Calculations on a neutral C atom on As's site in clean GaAs(001)-c(4×4)β, strained by −3.0% in its plane (1.20 nm² surface cell) with rev-vdW-DF2//r²SCAN+rVV10 (remark: r2SCAN+rVV10 missed its lab check) yield an E_seg(8→1) (negative = favourable) of 0.93 eV, a segregation energy from the eighth atomic layer to the second atomic layer (a fourfold site next to two anions) (negative if favourable) of 0.28 eV, a segregation energy from the eighth atomic layer to the second atomic layer (a threefold site next to one anion) (negative if favourable) of 0.68 eV, a segregation energy to the fourth atomic layer, referenced to the eighth layer (negative if favorable) of -0.36 eV and a layer-8-to-layer-6 segregation energy, negative if favored of 0.00 eV.